Calculated properties

formula & symmetry & case & method & remark & result \\
\hline
Al$_{2}$Au$_{2}$Th & P4/nmm & biaxially strained by +1.5% in the (110) plane & PET-OMat-S (machine-learned potential) & - & energy relative to the unstrained cell 4.777 meV/atom; mean in-plane stress, positive in tension 2.493 GPa \\
FeMn$_{2}$Te$_{3}$ & R-3c & biaxially strained by +3% in the (0001) plane & PBEsol & - & largest spin moment on one atom 3.247 μB; mean in-plane stress, positive in tension 3.226 GPa \\
GaSb & Pm-3m & on the lattice of InSb & LDA & - & density of states within about 0.2 eV of the Fermi level 0.592 states/eV per atom \\
MnTiO4 & Cmmm & +1.6% biaxial strain in the (100) plane & CHGNet 0.3.0 (machine-learned potential) & - & energy relative to the unstrained cell 5.500 meV/atom; mean in-plane stress, positive in tension 5.384 GPa \\
AsGa$_{4}$P$_{3}$ & Cm & - & HSE06@PBE & - & calculated smallest direct gap 2.234 eV \\
Ag$_{2}$Al$_{3}$ & P-3m1 & uniaxial strain ∥ [0001]: -4.5% & PET-OMat-S (machine-learned potential) & - & volume 18.0 Å³ per atom \\
In2ScGa2AlN6 & Cm & -0.5% uniaxial strain along [001] & MACE-MPA-0 (machine-learned potential) & - & energy relative to the unstrained cell 0.163 meV/atom; uniaxial stress, positive in tension -0.785 GPa \\
Ga$_{4}$STe$_{3}$ & P3m1 & - & MS2 & doubtful: it includes the strain energy of another functional's geometry & energy of formation -0.38 eV per atom \\
Cr$_{5}$LaMg & Pnma & - & PBE & - & energy of formation 0.42 eV per atom \\
Al4NP2As & Amm2 & at 8 GPa & GFN1-xTB (tight binding) & - & volume 17.5 Å³ per atom \\
O$_{4}$SiSn & P321 & - & PBE0 & - & calculated band gap 4.93 eV \\
AgAsClGa & I2$_{1}$2$_{1}$2$_{1}$ & - & PBE & - & density 4.539 g/cm³; mean distance to the nearest neighbour 2.465 Å; lattice constant a 6.059 Å; lattice constant b 6.486 Å; mean distance from the Ag site to its 4 nearest neighbours 2.783 Å \\